First-principles data

compound  symmetry  theory  result
calcium lanthanum titanium oxide (CaLaTi₂O₆)  Pc  r²SCAN+U  elastic stiffness constant C46 -9.1 GPa
La4P2TeS  P2/m  r²SCAN+rVV10  elastic stiffness constant C11 128 GPa; elastic stiffness constant C12 39.6 GPa; elastic stiffness constant C13 56.5 GPa; elastic stiffness constant C22 128 GPa; elastic stiffness constant C23 55.8 GPa; elastic stiffness constant C33 108 GPa
scandium iridium antimonide (Sc₆IrSb₂)  P6̄2m  DFT (r2SCAN)  elastic stiffness constant C11 128 GPa; elastic stiffness constant C12 75.0 GPa; elastic stiffness constant C13 57.0 GPa; elastic stiffness constant C33 119 GPa; elastic stiffness constant C44 55.2 GPa
Ba-Mg-Al compound BaMg₈Al₄  I4/mmm  DFT (r2SCAN)  elastic stiffness constant C11 103 GPa; elastic stiffness constant C12 13.0 GPa; elastic stiffness constant C13 24.0 GPa; elastic stiffness constant C33 86.5 GPa; elastic stiffness constant C44 27.7 GPa; elastic stiffness constant C66 34.0 GPa